Calculated properties

## 4H-SiC, P_C–N_i pair, ground-state configuration in each charge state
DFT (r2SCAN) results
remark: not checked against measurements
algebraically smallest eigenvalue of Pij, the elastic dipole tensor, in the 0 charge state (positive if the crystal expands): 20.4 eV
P2 (q = 0), elastic dipole tensor eigenvalue with P1 ≤ P2 ≤ P3 (positive for expansion): 25.2 eV
elastic dipole tensor, max. principal value (q = 0, > 0 for expansion): 47.3 eV